Simulation summary

At the PBE+D3(BJ) level, a sheet of β-GaS (P63/mmc) (3 layers) shows an average nearest-neighbor distance of 2.343 Å, a vertical distance between the top and bottom atoms of 19.97 Å and an average layer-to-layer distance of 7.668 Å.

At the PBE+D3(BJ) level, an isolated sheet of CuSnO2 (P4mm) (3 ML) shows an average nearest-neighbor distance of 2.026 Å and a vertical distance between the top and bottom atoms of 10.19 Å.

At the DFT (LDA) level, ordered Sb2S1.5Te1.5(010) surface (C2/m) (t_film = 4.1 Å) shows an average nearest-neighbor distance of 2.541 Å, a slab thickness between the outermost nuclei of 2.655 Å and a shortest interatomic distance of 2.416 Å.

At the DFT-PBE level, InGaO3(0001) surface (R-3) (t_film = 19.1 Å) shows an average nearest-neighbor distance of 2.009 Å, a slab thickness between the outermost nuclei of 16.98 Å and a shortest interatomic distance of 1.941 Å.